According to HSEsol, Tl2Hg4AlBr3Cl6 (P1) has a calculated lowest direct bandgap of 3.91 eV, a calculated band gap in the presence of spin-orbit coupling of 3.74 eV, a density ρ of 5.50 g/cm^3 and an energy above the lowest-energy combination of other phases of 29 meV per atom.
At the r2SCAN+rVV10 level, Al2CuNaTe4 (C2, monoclinic) shows a calculated lowest direct bandgap of 1.72 eV.
According to hybrid DFT (HSE06), molybdenum sesquioxide (R-3c, rhombohedral) has a calculated lowest direct bandgap of 0.39 eV and a density ρ of 7.42 g/cm^3.
At the PBE0 level, Cs2LiO4Ta (Pm-3n, cubic) shows a calculated lowest direct bandgap of 4.37 eV, a density ρ of 4.05 g/cm^3 and an energy above the lowest-energy combination of other phases of 188 meV per atom.
At the r2SCANh level, O16SiTi7 (R32, rhombohedral) shows a calculated lowest direct bandgap of 3.19 eV, a density ρ of 4.52 g/cm^3 and an energy above the lowest-energy combination of other phases of 191 meV per atom.
According to hybrid DFT (HSE06), GeHfO6Sn (P42nm, tetragonal) has a calculated lowest direct bandgap of 4.24 eV.
At the hybrid DFT (HSE06) level, AsBiISSbTe3 (Pm, monoclinic) shows a calculated lowest direct bandgap of 0.93 eV.
According to DFT (r2SCAN), Li2PdH4 (I4/mmm) has a calculated lowest direct bandgap of 2.38 eV.
At the hybrid DFT (HSE06) level, ilmenite-type LiNbO3 (R-3) shows a calculated lowest direct bandgap of 5.61 eV, a calculated band gap in the presence of spin-orbit coupling of 5.61 eV, a density ρ of 4.40 g/cm^3 and an energy above the lowest-energy combination of other phases of 24 meV per atom. When LiNbO3 (R3c) is measured, the smallest direct gap is 3.9 eV (single crystal, 298 K, direct transition) and the optical gap is 3.72 eV (single crystal, undoped). When LiNbO3 (point group 3m, R3c) is measured, the density is 4.7 g/cm³ (single crystal).
At the hybrid DFT (HSE06) level, Bi2Mn2Sr (P-3m1, trigonal) shows a calculated lowest direct bandgap of 0.94 eV and a density ρ of 6.65 g/cm^3.
At the r2SCAN+rVV10 level, AgAlP2S6 (P-31c, trigonal) shows a calculated lowest direct bandgap of 2.36 eV.
At the hybrid DFT (HSE06) level, PtSbAs (P213) shows a calculated lowest direct bandgap of 0.79 eV.
According to hybrid DFT (HSE06), Ag2SiTe4Zn (I-42m, tetragonal) has a calculated lowest direct bandgap of 0.93 eV.
According to hybrid DFT (HSE06), Ge4HfS6 (P-1, triclinic) has a calculated lowest direct bandgap of 2.05 eV.
At the hybrid DFT (HSE06) level, AlCsP2Si7 (P21/m, monoclinic) shows a calculated lowest direct bandgap of 0.83 eV, a density ρ of 2.86 g/cm^3 and an energy above the lowest-energy combination of other phases of 66 meV per atom.
According to hybrid DFT (HSE06), zirconium molybdate (C2/m, monoclinic) has a calculated lowest direct bandgap of 4.44 eV.